First-principles data

With GGA-PBE, we obtain for In2PAs (P-4m2) a mean atomic volume of 28 Å³ per atom.
With PET-OMat-S (machine-learned potential), we obtain for Y3Al4N7 (C2/m) a formation energy from the elements of -1.3 eV atom⁻¹.
With GGA-PBE, we obtain for Ba4MgZnAs4 (I222) an effective mass of electrons of 0.37 m0.
With r2SCAN meta-GGA, we obtain for Cd7Pb (P4/mmm) a mean atomic volume of 23 Å³ per atom.
With GGA-PBEsol, we obtain for YGaN2 (P3m1) (biaxial ε_∥ = +2.4%, (0001) plane) a lattice strain Δd/d_0 of the (0001) planes of -3.039 %.
Calculations on ScTaO4 (scandium tantalate) (Cmmm) with GGA-PBEsol yield a hole effective mass (harmonic mean over directions) of 2.111 m0, a Voigt–Reuss–Hill shear modulus of 95.19 GPa, a Hill-averaged Young's modulus of 247.0 GPa, a Poisson's ratio (Hill) of 0.297 and a v_L (polycrystal) of 6.978 km/s.
With MS2, we obtain for ZrMoN2 (P4/mmm) a mean atomic volume of 11 Å³ per atom.
Calculations on SnWO5 (I4mm) with r2SCAN meta-GGA yield an effective mass of electrons of 1.34 m0.
Calculations on hexagonal InGaO3 ((0001)-plane biaxial strain: +2%, cell clamped out of plane) with GGA-PBEsol yield a mean nearest-neighbor separation of 2.017 angstrom, a minimum first-shell distance around In of 2.221 angstrom and a longest In bond length in the first coordination shell of 2.221 angstrom.
Calculations on AlB7P8 (P-6m2) (at 4 GPa) with GFN1-xTB (tight binding) yield a mean atomic volume of 15 Å³ per atom.
Calculations on H3AlO3 (P212121) (+2% biaxial strain in the (001) plane) with GGA-PBE yield a longest H bond length in the first coordination shell of 0.999 angstrom and a lattice strain Δd/d_0 of the (001) planes of -0.372 %.
Calculations on GaAlPSb (R3m) with PET-OMat-S (machine-learned potential) yield a C44 of 29.94 GPa.
With SevenNet-0+D3(BJ) (machine-learned potential), we obtain for Sr2HfSnO6 (I4/m) (+2% uniaxial strain along [110]) a lowest Γ-point phonon frequency excluding acoustic modes (imaginary reported as negative) of -100.9 cm⁻¹.
Calculations on LaScAl2O6 (Imm2) (biaxial ε_∥ = +4.5%, (010) plane) with HSE06 hybrid DFT yield a calculated minimum vertical band gap of 5.262 eV.
With PBEsol+U, we obtain for HgZn5S6 (P3m1) an effective mass of electrons of 0.19 m0.
Calculations on Al3B5Sb8 (P3m1) with PBE+D3(BJ) yield a formation energy from the elements of 0.4 eV atom⁻¹.